DFT results

Formula  System  Method  Mean displacement of the anion sublattice relative to the cation sublattice [Å]  Mean effective charge of an anion over its switching displacement [e]
polar orthorhombic (Pca21) ZrO₂ with Cd on 3.12% of the cation sites and compensating vacancies on 1.56% of the O sites  zero stress, one Zr₃₁CdO₆₃ SQS supercell, coherent switching, oxygen moving across the cation planes, Pbcm pathway  r2SCAN+rVV10  0.695  -2.01
polar Pca2₁ orthorhombic ZrO₂  (111) film, 0% biaxial strain, homogeneous switching via Pbcm with O crossing the cation planes  r2SCAN+rVV10  0.694  -2.02